Computed values

r2SCAN+rVV10 with HSE06 band edges predicts that Bi(0001)/BaO-terminated cubic perovskite-type BaZrO₃(001) has a Schottky barrier height for electrons of 2.60 eV.

r2SCAN+rVV10 with HSE06 band edges gives 1L-ZrNCl in contact with Pb(111) (remark: this method failed a lab check: a barrier's change between two contacts, against spectra) a Schottky barrier height for electrons of 0.152 eV and a Schottky barrier height for holes of 2.73 eV.